Computed values

At the r2SCAN+rVV10 level, tetragonal LaAuTe [P4/nmm, tetragonal] shows a N_5d(E_F) of La in states/(eV·La atom) of 0.11, a N_4f(E_F) of La in states/(eV·La atom) of 0.004, a N_5d(E_F) of Au in states/(eV·Au atom) of 0.019, a N_5s(E_F) of Te in states/(eV·Te atom) of 0.00 and a N_5p(E_F) of Te in states/(eV·Te atom) of 0.013.

According to r2SCAN, hexagonal BaRh6Ge4 [P-6m2, hexagonal] has a N_5d(E_F) of Ba in states/(eV·Ba atom) of 0.24, a N_4d(E_F) of Rh in states/(eV·Rh atom) of 0.47, a N_4s(E_F) of Ge in states/(eV·Ge atom) of 0.051 and a N_4p(E_F) of Ge in states/(eV·Ge atom) of 0.14.

At the r2SCAN level, orthorhombic Sc8Ru2Ga [Imm2, orthorhombic] shows a N_3d(E_F) of Sc in states/(eV·Sc atom) of 0.71, a N_4d(E_F) of Ru in states/(eV·Ru atom) of 0.25, a N_4s(E_F) of Ga in states/(eV·Ga atom) of 0.018 and a N_4p(E_F) of Ga in states/(eV·Ga atom) of 0.15.

At the r2SCAN level, monoclinic Ag2Au2Ge [C2/m, monoclinic] shows a N_4d(E_F) of Ag in states/(eV·Ag atom) of 0.040, a N_5d(E_F) of Au in states/(eV·Au atom) of 0.089, a N_4s(E_F) of Ge in states/(eV·Ge atom) of 0.065 and a N_4p(E_F) of Ge in states/(eV·Ge atom) of 0.44.

At the r2SCAN level, tetragonal Cu2AlGeS4 [I-42m, tetragonal] shows a N_3d(E_F) of Cu in states/(eV·Cu atom) of 0.17, a N_3p(E_F) of Al in states/(eV·Al atom) of 0.084, a N_4s(E_F) of Ge in states/(eV·Ge atom) of 0.54, a N_4p(E_F) of Ge in states/(eV·Ge atom) of 0.066 and a N_3p(E_F) of S in states/(eV·S atom) of 0.33.

According to r2SCAN+rVV10, tetragonal Ba2Pt3AgSb4 [P-4m2, tetragonal] has a N_5d(E_F) of Ba in states/(eV·Ba atom) of 0.35, a N_5d(E_F) of Pt in states/(eV·Pt atom) of 0.38, a N_4d(E_F) of Ag in states/(eV·Ag atom) of 0.082, a N_5s(E_F) of Sb in states/(eV·Sb atom) of 0.062 and a N_5p(E_F) of Sb in states/(eV·Sb atom) of 0.51.

According to r2SCAN, monoclinic V2Ni6Ru [C2/m, monoclinic] has a N_3d(E_F) of V in states/(eV·V atom) of 0.87, a N_3d(E_F) of Ni in states/(eV·Ni atom) of 0.87 and a N_4d(E_F) of Ru in states/(eV·Ru atom) of 0.91.

According to r2SCAN, CaNiPd [Imma] has a N_3d(E_F) of Ca in states/(eV·Ca atom) of 0.19, a N_3d(E_F) of Ni in states/(eV·Ni atom) of 0.99 and a N_4d(E_F) of Pd in states/(eV·Pd atom) of 0.33.

At the r2SCAN level, tetragonal YNi4P3 [P4/mmm, tetragonal] shows a N_4d(E_F) of Y in states/(eV·Y atom) of 0.51, a N_3d(E_F) of Ni in states/(eV·Ni atom) of 0.67 and a N_3p(E_F) of P in states/(eV·P atom) of 0.30.

According to r2SCAN, orthorhombic CaIrAl4 [Pmma, orthorhombic] has a N_3d(E_F) of Ca in states/(eV·Ca atom) of 0.20, a N_5d(E_F) of Ir in states/(eV·Ir atom) of 0.21 and a N_3p(E_F) of Al in states/(eV·Al atom) of 0.22.

According to r2SCAN+rVV10, monoclinic La2AgTe4 [P2_1/m, monoclinic] has a N_4d(E_F) of Ag in states/(eV·Ag atom) of 0.017, a N_5d(E_F) of La in states/(eV·La atom) of 0.11, a N_4f(E_F) of La in states/(eV·La atom) of 0.039, a N_5s(E_F) of Te in states/(eV·Te atom) of 0.005 and a N_5p(E_F) of Te in states/(eV·Te atom) of 0.088.

At the r2SCAN level, SrPd5Ge3 [Cmcm] shows a N_4d(E_F) of Sr in states/(eV·Sr atom) of 0.35, a N_4d(E_F) of Pd in states/(eV·Pd atom) of 0.25, a N_4s(E_F) of Ge in states/(eV·Ge atom) of 0.056 and a N_4p(E_F) of Ge in states/(eV·Ge atom) of 0.49.